Computed values

substitutional F at the O site in amorphous InGaZnO<sub>4</sub> quenched at 3 K/ps (O site originally coordinated by two Ga at 1.84 and 1.86 Å and one In at 2.20 Å) was studied in HSE06 (remark: a learned potential made the glass; not checked against measurements; one site in one model), where its reaction energy E<sub>r</sub> for occupying the vacant O site from ½F<sub>2</sub> (charge state going from 0 to +1, electron chemical potential at the CBM, negative if downhill) equals -4.10 eV and its reaction energy E<sub>r</sub> for occupying the vacant O site from ½F<sub>2</sub> (charge state going from +2 to +1, electron chemical potential at the CBM, negative if downhill) equals -5.94 eV.

Within HSE06, one Cl atom replacing one O atom in amorphous In-Ga-Zn oxide (In:Ga:Zn atomic ratio 5:1:6) (O site originally coordinated by three Zn at 1.94, 1.97 and 2.03 Å and one In at 2.10 Å) (remark: a learned potential made the glass; not checked against measurements; one site in one model) is found to have a reaction energy E<sub>r</sub> for occupying the vacant O site from ½Cl<sub>2</sub> (charge state going from 0 to +1, electron chemical potential at the CBM, negative if downhill) of -2.01 eV and a reaction energy E<sub>r</sub> for occupying the vacant O site from ½Cl<sub>2</sub> (charge state going from +2 to +1, electron chemical potential at the CBM, negative if downhill) of -1.36 eV.

Within HSE06, one Cl atom replacing one O atom in a-Ga<sub>2</sub>O<sub>3</sub> (at an O site with original Ga–O bond lengths of 1.86, 1.86 and 1.91 Å) (remark: a learned potential made the glass; not checked against measurements; one site in one model) is found to have a reaction energy E<sub>r</sub> for occupying the vacant O site from ½Cl<sub>2</sub> (charge state going from 0 to +1, electron chemical potential at the CBM, negative if downhill) of -0.48 eV and a reaction energy E<sub>r</sub> for occupying the vacant O site from ½Cl<sub>2</sub> (charge state going from +2 to +1, electron chemical potential at the CBM, negative if downhill) of -3.32 eV.

one F atom replacing one O atom in amorphous In-Ga-Zn oxide (In:Ga:Zn atomic ratio 1:1:2) (O site originally coordinated by two Zn at 1.92 and 1.95 Å and one In at 2.11 Å) was studied in r²SCAN (remark: a learned potential made the glass; not checked against measurements; one site in one model), where its reaction energy E<sub>r</sub> for occupying the vacant O site from ½F<sub>2</sub> (charge state going from 0 to +1, electron chemical potential at the CBM, negative if downhill) equals -4.49 eV and its reaction energy E<sub>r</sub> for occupying the vacant O site from ½F<sub>2</sub> (charge state going from +2 to +1, electron chemical potential at the CBM, negative if downhill) equals -4.42 eV.

Within HSE06 (relaxed in HSE06), N on O's site in amorphous In-Ga-Zn oxide (In:Ga:Zn = 1:4:1) (at an O site originally bonded to Ga at 1.83 Å, Ga at 1.92 Å, Ga at 2.15 Å) (remark: a learned potential made the glass; not checked against measurements, and a related check on crystals missed; one site in one model) is found to have a reaction energy E<sub>r</sub> for occupying the vacant O site from ½N<sub>2</sub> (charge state going from 0 to -1, electron chemical potential at the CBM, negative if downhill) of -0.54 eV and a reaction energy E<sub>r</sub> for occupying the vacant O site from ½N<sub>2</sub> (charge state going from +2 to -1, electron chemical potential at the CBM, negative if downhill) of -0.91 eV.

Within r²SCAN, one F atom replacing one O atom in amorphous In-Ga-Zn oxide (In:Ga:Zn atomic ratio 1:3:6) (on a fourfold-coordinated O site with Zn neighbors at 1.97, 1.97, 1.98 and 2.07 Å in the defect-free host) (remark: a learned potential made the glass; not checked against measurements; one site in one model) is found to have a reaction energy E<sub>r</sub> for occupying the vacant O site from ½F<sub>2</sub> (charge state going from 0 to +1, electron chemical potential at the CBM, negative if downhill) of -4.63 eV and a reaction energy E<sub>r</sub> for occupying the vacant O site from ½F<sub>2</sub> (charge state going from +2 to +1, electron chemical potential at the CBM, negative if downhill) of -4.65 eV.

Within DD-PBE0, one N atom replacing one O atom in amorphous In-Ga-Zn oxide (In:Ga:Zn atomic ratio 3:2:1) (average over sites) (remark: a learned potential made the glass; not checked against measurements, and a related check on crystals missed) is found to have a reaction energy E<sub>r</sub> for occupying the vacant O site from ½N<sub>2</sub> (charge state going from 0 to -1, electron chemical potential at the CBM, negative if downhill) of -0.19 eV and a reaction energy E<sub>r</sub> for occupying the vacant O site from ½N<sub>2</sub> (charge state going from +2 to -1, electron chemical potential at the CBM, negative if downhill) of -0.78 eV.

a substitutional fluorine impurity (F_O) in an amorphous oxide of In and Ga in the atomic ratio 1:1 (in place of an O atom that was bonded to two Ga (1.98, 2.04 Å) and two In (2.16, 2.54 Å)) was studied in HSE06 (remark: a learned potential made the glass; not checked against measurements; one site in one model), where its reaction energy E<sub>r</sub> for occupying the vacant O site from ½F<sub>2</sub> (charge state going from 0 to +1, electron chemical potential at the CBM, negative if downhill) equals -4.89 eV and its reaction energy E<sub>r</sub> for occupying the vacant O site from ½F<sub>2</sub> (charge state going from +2 to +1, electron chemical potential at the CBM, negative if downhill) equals -5.07 eV.

Cl on O's site in amorphous Ga-Zn oxide (Ga:Zn = 5:1) (at an O site originally bonded to Ga at 1.90 Å, Ga at 1.92 Å, Zn at 2.01 Å, Zn at 2.12 Å) was studied in HISS (remark: a learned potential made the glass; not checked against measurements; one site in one model), where its reaction energy E<sub>r</sub> for occupying the vacant O site from ½Cl<sub>2</sub> (charge state going from 0 to +1, electron chemical potential at the CBM, negative if downhill) equals -0.23 eV and its reaction energy E<sub>r</sub> for occupying the vacant O site from ½Cl<sub>2</sub> (charge state going from +2 to +1, electron chemical potential at the CBM, negative if downhill) equals -2.81 eV.

Within HISS, a substitutional chlorine impurity (Cl_O) in an amorphous oxide of In and Ga in the atomic ratio 3:1 (original O-site coordination: 1 Ga + 3 In at 1.97, 2.12, 2.19 and 2.32 Å, respectively) (remark: a learned potential made the glass; not checked against measurements; one site in one model) is found to have a reaction energy E<sub>r</sub> for occupying the vacant O site from ½Cl<sub>2</sub> (charge state going from +2 to +1, electron chemical potential at the CBM, negative if downhill) of -1.01 eV.

a substitutional nitrogen impurity (N_O) in an amorphous oxide of In and Zn in the atomic ratio 1:5 (O site originally coordinated by three Zn at 1.96, 1.98 and 2.00 Å and one In at 2.23 Å) was studied in HISS (remark: a learned potential made the glass; not checked against measurements, and a related check on crystals missed; one site in one model), where its reaction energy E<sub>r</sub> for occupying the vacant O site from ½N<sub>2</sub> (charge state going from 0 to -1, electron chemical potential at the CBM, negative if downhill) equals -0.07 eV and its reaction energy E<sub>r</sub> for occupying the vacant O site from ½N<sub>2</sub> (charge state going from +2 to -1, electron chemical potential at the CBM, negative if downhill) equals -0.80 eV.

one Cl atom replacing one O atom in amorphous In-Ga-Zn oxide (In:Ga:Zn atomic ratio 1:3:2) (where the removed O had bonds to Ga (1.79 Å), Zn (1.94 and 2.10 Å) and In (2.41 Å)) was studied in HSE06 (remark: a learned potential made the glass; not checked against measurements; one site in one model), where its reaction energy E<sub>r</sub> for occupying the vacant O site from ½Cl<sub>2</sub> (charge state going from 0 to +1, electron chemical potential at the CBM, negative if downhill) equals -0.26 eV and its reaction energy E<sub>r</sub> for occupying the vacant O site from ½Cl<sub>2</sub> (charge state going from +2 to +1, electron chemical potential at the CBM, negative if downhill) equals -1.89 eV.

a substitutional fluorine impurity (F_O) in an amorphous oxide of Ga and Zn in the atomic ratio 1:2 (on a fourfold-coordinated O site with Zn neighbors at 1.96, 1.97, 1.99 and 2.00 Å in the defect-free host) was studied in HISS (remark: a learned potential made the glass; not checked against measurements; one site in one model), where its reaction energy E<sub>r</sub> for occupying the vacant O site from ½F<sub>2</sub> (charge state going from 0 to +1, electron chemical potential at the CBM, negative if downhill) equals -4.18 eV and its reaction energy E<sub>r</sub> for occupying the vacant O site from ½F<sub>2</sub> (charge state going from +2 to +1, electron chemical potential at the CBM, negative if downhill) equals -5.50 eV.

Within HSE06, a substitutional fluorine impurity (F_O) in an amorphous oxide of Ga and Zn in the atomic ratio 1:5 (average over sites) (remark: a learned potential made the glass; not checked against measurements) is found to have a reaction energy E<sub>r</sub> for occupying the vacant O site from ½F<sub>2</sub> (charge state going from 0 to +1, electron chemical potential at the CBM, negative if downhill) of -3.93 eV and a reaction energy E<sub>r</sub> for occupying the vacant O site from ½F<sub>2</sub> (charge state going from +2 to +1, electron chemical potential at the CBM, negative if downhill) of -4.80 eV.

a substitutional fluorine impurity (F_O) in an amorphous oxide of In and Ga in the atomic ratio 1:5 (at an O site with original Ga–O bond lengths of 1.80, 1.85 and 1.95 Å) was studied in HSE06 (remark: a learned potential made the glass; not checked against measurements; one site in one model), where its reaction energy E<sub>r</sub> for occupying the vacant O site from ½F<sub>2</sub> (charge state going from 0 to +1, electron chemical potential at the CBM, negative if downhill) equals -3.61 eV and its reaction energy E<sub>r</sub> for occupying the vacant O site from ½F<sub>2</sub> (charge state going from +2 to +1, electron chemical potential at the CBM, negative if downhill) equals -5.55 eV.

Within DD-PBE0, one Cl atom replacing one O atom in amorphous In-Ga-Zn oxide (In:Ga:Zn atomic ratio 4:1:1) (on a fourfold-coordinated O site with In neighbors at 2.12, 2.15, 2.17 and 2.20 Å in the defect-free host) (remark: a learned potential made the glass; not checked against measurements; one site in one model) is found to have a reaction energy E<sub>r</sub> for occupying the vacant O site from ½Cl<sub>2</sub> (charge state going from 0 to +1, electron chemical potential at the CBM, negative if downhill) of -1.35 eV and a reaction energy E<sub>r</sub> for occupying the vacant O site from ½Cl<sub>2</sub> (charge state going from +2 to +1, electron chemical potential at the CBM, negative if downhill) of -0.67 eV.

Within DD-PBE0, a substitutional nitrogen impurity (N_O) in an amorphous oxide of In and Zn in the atomic ratio 2:1 (at an O site with original In–O bond lengths of 2.05, 2.11 and 2.13 Å) (remark: a learned potential made the glass; not checked against measurements, and a related check on crystals missed; one site in one model) is found to have a reaction energy E<sub>r</sub> for occupying the vacant O site from ½N<sub>2</sub> (charge state going from 0 to -1, electron chemical potential at the CBM, negative if downhill) of 0.70 eV and a reaction energy E<sub>r</sub> for occupying the vacant O site from ½N<sub>2</sub> (charge state going from +2 to -1, electron chemical potential at the CBM, negative if downhill) of 0.45 eV.

Within HSE06, F on O's site in amorphous In-Ga-Zn oxide (In:Ga:Zn = 3:1:1) (at an O site originally bonded to Zn at 2.07 Å, In at 2.12 Å, In at 2.16 Å, In at 2.22 Å) (remark: a learned potential made the glass; not checked against measurements; one site in one model) is found to have a reaction energy E<sub>r</sub> for occupying the vacant O site from ½F<sub>2</sub> (charge state going from 0 to +1, electron chemical potential at the CBM, negative if downhill) of -4.75 eV and a reaction energy E<sub>r</sub> for occupying the vacant O site from ½F<sub>2</sub> (charge state going from +2 to +1, electron chemical potential at the CBM, negative if downhill) of -4.80 eV.

Within DD-PBE0, one Cl atom replacing one O atom in a-In<sub>2</sub>O<sub>3</sub> (on a fourfold-coordinated O site with In neighbors at 2.05, 2.11, 2.20 and 2.23 Å in the defect-free host) (remark: a learned potential made the glass; not checked against measurements; one site in one model) is found to have a reaction energy E<sub>r</sub> for occupying the vacant O site from ½Cl<sub>2</sub> (charge state going from 0 to +1, electron chemical potential at the CBM, negative if downhill) of -1.03 eV and a reaction energy E<sub>r</sub> for occupying the vacant O site from ½Cl<sub>2</sub> (charge state going from +2 to +1, electron chemical potential at the CBM, negative if downhill) of -1.33 eV.

Within HSE06 (relaxed in HSE06), a substitutional nitrogen impurity (N_O) in an amorphous oxide of In and Zn in the atomic ratio 5:1 (on a fourfold-coordinated O site with In neighbors at 2.08, 2.13, 2.17 and 2.27 Å in the defect-free host) (remark: a learned potential made the glass; not checked against measurements, and a related check on crystals missed; one site in one model) is found to have a reaction energy E<sub>r</sub> for occupying the vacant O site from ½N<sub>2</sub> (charge state going from 0 to -1, electron chemical potential at the CBM, negative if downhill) of 0.92 eV and a reaction energy E<sub>r</sub> for occupying the vacant O site from ½N<sub>2</sub> (charge state going from +2 to -1, electron chemical potential at the CBM, negative if downhill) of 1.65 eV.

Within HSE06, a substitutional chlorine impurity (Cl_O) in an amorphous oxide of Ga and Zn in the atomic ratio 1:1 (O site originally coordinated by two Ga at 1.84 and 1.89 Å and one Zn at 1.91 Å) (remark: a learned potential made the glass; not checked against measurements; one site in one model) is found to have a reaction energy E<sub>r</sub> for occupying the vacant O site from ½Cl<sub>2</sub> (charge state going from 0 to +1, electron chemical potential at the CBM, negative if downhill) of -1.16 eV and a reaction energy E<sub>r</sub> for occupying the vacant O site from ½Cl<sub>2</sub> (charge state going from +2 to +1, electron chemical potential at the CBM, negative if downhill) of -2.60 eV.

one N atom replacing one O atom in amorphous In-Ga-Zn oxide (In:Ga:Zn atomic ratio 5:1:3) (in place of an O atom that was bonded to two Zn (1.91, 1.98 Å) and two In (2.16, 2.23 Å)) was studied in r²SCAN (remark: a learned potential made the glass; not checked against measurements, and a related check on crystals missed; one site in one model), where its reaction energy E<sub>r</sub> for occupying the vacant O site from ½N<sub>2</sub> (charge state going from 0 to -1, electron chemical potential at the CBM, negative if downhill) equals 0.02 eV and its reaction energy E<sub>r</sub> for occupying the vacant O site from ½N<sub>2</sub> (charge state going from +2 to -1, electron chemical potential at the CBM, negative if downhill) equals 1.16 eV.

Within DD-PBE0, a substitutional nitrogen impurity (N_O) in an amorphous oxide of In and Zn in the atomic ratio 1:3 (O site with initial bond lengths O–In = 2.08, 2.11, 2.35 Å and O–Zn = 2.15 Å) (remark: a learned potential made the glass; not checked against measurements, and a related check on crystals missed; one site in one model) is found to have a reaction energy E<sub>r</sub> for occupying the vacant O site from ½N<sub>2</sub> (charge state going from 0 to -1, electron chemical potential at the CBM, negative if downhill) of 1.14 eV and a reaction energy E<sub>r</sub> for occupying the vacant O site from ½N<sub>2</sub> (charge state going from +2 to -1, electron chemical potential at the CBM, negative if downhill) of 1.03 eV.

F on O's site in amorphous In-Ga-Zn oxide (In:Ga:Zn = 2:3:1) (at an O site originally bonded to Ga at 1.84 Å, Ga at 1.85 Å, In at 2.16 Å) was studied in DD-PBE0 (remark: a learned potential made the glass; not checked against measurements; one site in one model), where its reaction energy E<sub>r</sub> for occupying the vacant O site from ½F<sub>2</sub> (charge state going from 0 to +1, electron chemical potential at the CBM, negative if downhill) equals -3.89 eV and its reaction energy E<sub>r</sub> for occupying the vacant O site from ½F<sub>2</sub> (charge state going from +2 to +1, electron chemical potential at the CBM, negative if downhill) equals -5.15 eV.